First-principles data

Q: What does GGA-PBEsol give for nickel on the iridium site in C15 Ir2Ca (Fd-3m, no. 227) (1 of 16 replaced)?
A: The substitution energy E_sub is 0.1 eV.

Q: What does LAK give for nitrogen on the oxygen site in cubic Ag2O (Pn-3m, no. 224) (1 of 8 replaced) (remark: doubtful: it includes the strain energy of another functional's geometry)?
A: The substitution energy E_sub is 3.7 eV.

Q: What does GGA-PBEsol give for boron on the silicon site (next to 4 Si) in GeSi3 (P-4m2, no. 115) (1 of 24 replaced) (remark: doubtful)?
A: The substitution energy E_sub is 0.5 eV.

Q: What does GGA-PBE give for tin on the aluminum site (site 4 of 4) in Al4ZnMgO8 (P1, no. 1) (1 of 8 replaced)?
A: The substitution energy E_sub is 4.6 eV.

Q: What does GGA-PBEsol give for aluminum on the silicon site (site 2 of 3) in Ge7Si3 (Cm, no. 8) (1 of 9 replaced) (remark: doubtful: it includes the strain energy of another functional's geometry)?
A: The substitution energy E_sub is 0.3 eV.

Q: What does PBE+D3(BJ) give for antimony on the zirconium site in SnTiZr2N4Cl4 (Fmm2, no. 42) (1 of 6 replaced)?
A: The substitution energy E_sub is 5.7 eV.

Q: What does GGA-PBEsol give for gallium on the aluminum site in AlInP2 (P-4m2, no. 115) (1 of 8 replaced)?
A: The substitution energy E_sub is 0.4 eV.

Task: estimate the GGA-PBE result for Na substituting for Zr in Hf3ZrC4 (Pmmm) (1 in 4).
Answer: substitution energy E_sub 6.9 eV

Task: estimate the GGA-PBEsol result for sulfur on the nitrogen site in gamma-Ge3N4 (Fd-3m, no. 227) (1 of 16 replaced).
Answer: substitution energy E_sub 2.4 eV

Q: What does GGA-PBE give for yttrium on the lanthanum site in LaB6 (Pm-3m, no. 221) (1 of 8 replaced) (remark: doubtful: it includes the strain energy of another functional's geometry)?
A: The substitution energy E_sub is 0.9 eV.

Task: estimate the PET-OMat-S+D3(BJ) (machine-learned potential) result for C substituting for N (site 4 of 8) in Ge3Si3N8 (Cc) (1 in 16).
Answer: substitution energy E_sub 2.8 eV

Q: What does SevenNet-0 (machine-learned potential) give for silicon on the phosphorus site (next to 3 Al and 1 In) in Al3In5P2Sb6 (Pm, no. 6) (1 of 4 replaced)?
A: The substitution energy E_sub is 1.1 eV.

Task: estimate the PET-OMat-S+D3(BJ) (machine-learned potential) result for Nb substituting for Ta in Ta2O5 (Pbam) (1 in 8).
Answer: substitution energy E_sub 1.1 eV

Task: estimate the PET-MAD-S 1.6 (machine-learned potential) result for zinc on the aluminum site (site 1 of 3) in Al3Ga2As4Sb (R3m, no. 160) (1 of 12 replaced).
Answer: substitution energy E_sub 0.7 eV

Q: What does r2SCAN meta-GGA give for lanthanum on the thorium site (8-fold site) in Bi3Th5 (P63/mcm, no. 193) (1 of 20 replaced)?
A: The substitution energy E_sub is -0.5 eV.

Task: estimate the GGA-PBEsol result for antimony on the tellurium site in Zn6S4SeTe (P3m1, no. 156) (1 of 4 replaced).
Answer: substitution energy E_sub 1.0 eV